Computed values

the B1 YN (001) surface (17.2 Å thick film) was studied in PBE, where its electron affinity equals 3.05 eV.
the trigonal Te (0001) surface (P3₁21, No. 152) (9.9 Å thick film) was studied in PBEsol+SOC (remark: doubtful: it includes the strain energy of another functional's geometry), where its surface formation energy equals 0.39 J m⁻².
A 2D sheet of NbWS₄ (Cm, No. 8) (layer number N = 1) was studied in RPBE, where its mean density of states in a window of roughly ±0.2 eV centred on EF equals 0.448 states/eV per atom.
the FeNiB₂ (010) surface (Pmc2₁, No. 26) (7.9 Å thick film) was studied in r²SCAN (remark: doubtful: it includes the strain energy of another functional's geometry), where its surface formation energy equals 2.92 J m⁻².
Within PET-OMat-S (machine-learned potential), the Nb₂C (10-10) surface (P-3m1, No. 164) (10.8 Å thick film) is found to have a surface formation energy of 2.76 J m⁻².
SnSi₅C₆ (Cm, No. 8) was studied in PBEsol, where its average distance from C to its 4 nearest neighbors equals 1.941 Å.
the InAlO₃ (10-10) surface (P6₃/mmc, No. 194) (5.6 Å thick film) was studied in r²SCAN, where its electron affinity equals 4.09 eV.
An aluminum-on-zinc substitution in Cu₂ZnGeTe₄ (I-42m, No. 121) (sublattice concentration 1/4) was studied in r²SCAN, where its cell parameter a equals 6.060 Å, its c-axis lattice parameter equals 11.97 Å, its average distance from the impurity site to the 4 nearest atoms equals 2.646 Å and its relative change in volume per atom equals 0.964 %.
Within r²SCAN, Pt₂B (P6₃/mmc, No. 194) is found to have a mean density of states in a window of roughly ±0.4 eV centred on EF of 0.491 states/eV per atom.
A neutral missing nitrogen atom (next to 4 Sc and 2 Y) in YSc₃AlN₅ (Cm, No. 8) (calculated in a cell of 50 atoms) was studied in r²SCAN+D3(BJ), where its theoretical widest band gap in the vicinity of the Fermi level equals 0.860 eV and its theoretical HOMO-LUMO energy gap ΔEHL equals 0.000 eV.
Within PBEsol, HfMoC (P3m1) is found to have a theoretical band gap of 0.00 eV.
the hcp Pt (11-20) surface (P6₃/mmc, No. 194) (8.3 Å thick film) was studied in PBE, where its average nearest-neighbor distance equals 2.632 Å, its height difference between the highest and lowest nuclei in the film equals 6.589 Å and its min. internuclear distance equals 2.619 Å.
the ferroelectric NaNO₂ (100) surface (8.9 Å thick film) was studied in r²SCAN, where its average nearest-neighbor distance equals 1.544 Å, its height difference between the highest and lowest nuclei in the film equals 7.039 Å and its min. internuclear distance equals 1.264 Å.
Ga₇P₄Sb₃ (R3, No. 146) was studied in r²SCAN+SOC, where its VRH shear modulus G equals 46.24 GPa, its Young's modulus (Voigt–Reuss–Hill average) equals 113.7 GPa, its second-order elastic constant C11 equals 138.6 GPa, its second-order elastic constant C12 equals 39.62 GPa, its second-order elastic constant C13 equals 31.51 GPa and its second-order elastic constant C33 equals 148.7 GPa.
Within PBE+D3(BJ), a 2D sheet of CdI2-type VTe₂ (number of layers: 2) is found to have a mean density of states in a window of roughly ±0.2 eV centred on EF of 0.655 states/eV per atom, a near-EF spin polarization of -9.29 % and a maximum spin magnetic moment on a single atom of 0.680 Bohr magnetons.
Within PW91, the TiNiSi₂ (001) surface (Pmmn, No. 59) (14.5 Å thick film) (remark: doubtful: it includes the strain energy of another functional's geometry) is found to have a surface formation energy of 1.13 J m⁻².